We ran r2SCAN+rVV10 on Hg3SbF6 (space group No. 162) and found that its formation energy per atom is -1.85 eV atom⁻¹.
When Li9Sm3Hg4 (space group No. 5) is calculated with r2SCAN meta-GGA, the volume per atom is 20.5 A^3/atom.
When BaAl2Te4 (space group No. 97) (element: Ba) is calculated with PBEsol, harmonic, the softest optical mode frequency at q = 0 in GGA-PBEsol (negative if unstable) is 27 cm⁻¹, the highest zone-centre vibrational frequency in PBEsol neglecting LO–TO splitting is 343 cm⁻¹, the lowest phonon frequency at cell-doubling q-points (PBEsol, negative if imaginary) is 33 cm⁻¹, the GGA-PBEsol frequency of the leading phonon instability (negative, 0 if absent) is 0 cm⁻¹, the highest phonon frequency calculated with PBEsol is 357 cm⁻¹ and the average phonon wavenumber in GGA-PBEsol is 141 cm⁻¹.
When GdCoZnGa3 (space group Cmcm) is calculated with r2SCAN+rVV10, the calculated Eg is 0.00 eV.
We ran r2SCAN meta-GGA on BaBe3O4 (space group No. 190) and found that its formation energy per atom is -2.94 eV atom⁻¹.
We ran r2SCAN meta-GGA on Mn3Co6Ga2Ge6 (space group No. 166) and found that its magnetization M is 0.00 μB/atom.
When Sr2CoO2Cl2 (space group No. 139) is calculated with r2SCAN meta-GGA, the volume per atom is 17.8 A^3/atom.
When NaVTeO6 (space group No. 143) is calculated with DFT (PBEsol), the calculated Eg is 1.75 eV.
When GdNi2Sn2 (space group No. 129) is calculated with r2SCAN meta-GGA, the calculated Eg is 0.00 eV.
When LuY2BiO6 (space group R3) is calculated with HSE06 hybrid DFT, the calculated Eg is 4.38 eV.
When Pa2Mo2O11 (space group C2/m) is calculated with r2SCAN meta-GGA, the calculated smallest valence-to-conduction band separation at the same k-point is 3.30 eV.
When La2V2O3S2 (space group I4/mmm) is calculated with r2SCAN meta-GGA, the volume per atom is 16.1 A^3/atom.
When LiAlO2 (space group No. 186) (wavelength: 1064) is calculated with crystal optics for second-harmonic generation (r2SCAN's bands, shifted to HSE06's gap), the SHG walk-off angle (best PM direction, 1064 nm fundamental) is 1.4 degrees, the birefringence at a wavelength of 1064 nm is 0.041 and the shortest wavelength generated by phase-matched frequency doubling is 278 nm.
When YNi2Ge2 (space group No. 139) is calculated with r2SCAN meta-GGA, the B0 is 130 GPa.
We ran r2SCAN meta-GGA on Sr2FeH6 (space group No. 225) and found that its magnetization M is 0.00 μB/atom.
We ran r2SCAN meta-GGA on TaBe4C3 (space group No. 156) and found that its D_calc is 6.64 g/cm^3, its ΔE vs. competing phases is 61 meV per atom, its cohesive energy is 6.08 eV atom⁻¹ and its N(EF) is 0.11 per eV per atom.
When KGdPd6O8 (space group No. 200) is calculated with r2SCAN meta-GGA, the formation energy per atom is -1.24 eV atom⁻¹.
We ran r2SCAN+U on NiAuF6 (space group No. 148) and found that its D_calc is 6.12 g/cm^3 and its ΔE vs. competing phases is 2 meV per atom.
When CsMg4Sb3 (space group No. 123) is calculated with DFT (PBE), the calculated smallest valence-to-conduction band separation at the same k-point is 1.05 eV.
We ran r2SCANh on ZnHfTeO6 (space group No. 150) and found that its formation energy per atom is -2.11 eV atom⁻¹.
We ran r2SCAN+U on NiTcO3 (space group R-3) and found that its maximum local magnetic moment is 1.65 μ_B and its magnetization is 0.44 T.
We ran r2SCAN+U on TiVO4 (space group No. 7) and found that its D_calc is 4.96 g/cm^3.
When U2Co2Sn (space group No. 55) is calculated with r2SCAN meta-GGA, the maximum local magnetic moment is 1.92 μ_B, the magnetization is 0.41 T and the modulus of the electron spin polarization P(EF) is 44 %.
When L21 Co2MnSi (pair: Co Mn) is calculated with PET-OMATPES, in a cluster expansion on structures that the potential relaxed and DFT didn't, the antisite fraction at 1000 K from an MLIP-based cluster expansion is 0.0 % and the energy of ordering from the cluster expansion of a machine-learned force field is 228 meV per atom.
When zircon-type NdCrO4 is calculated with r2SCAN+U, the theoretical specific capacity for lithium insertion is 100 mAh/g and the mean potential for lithium intercalation is 2.66 V.
When Cs2BiInF6 (space group C2/m) is calculated with r2SCAN meta-GGA, the formation energy per atom is -2.65 eV atom⁻¹.
When K3LuBr6 (space group No. 146) is calculated with r2SCAN+rVV10, the magnetization M is 0.00 μB/atom.
When KMgI3 (space group No. 148) is calculated with HSE06 hybrid DFT, the calculated Eg is 4.58 eV.
When CsTlZrSe3 (space group No. 63) is calculated with the learned potential PET-MAD, at its own relaxed structure and not DFT's, the MLIP-relaxed volume is 35.52 A^3/atom, the formation energy from a machine learning potential at its own optimized geometries is -1.286 eV atom⁻¹ and the MLIP energy above competing phases (MLIP-relaxed structures) is 83 meV per atom.
We ran r2SCAN meta-GGA on LiYbSb (space group No. 216) and found that its volume per atom is 29.1 A^3/atom.
We ran r2SCAN+rVV10 on He2NiO2 (space group No. 166) and found that its formation energy per atom is -0.55 eV atom⁻¹.
When ThNiAl2 (space group No. 63) is calculated with r2SCAN meta-GGA, the magnetization M is 0.00 μB/atom.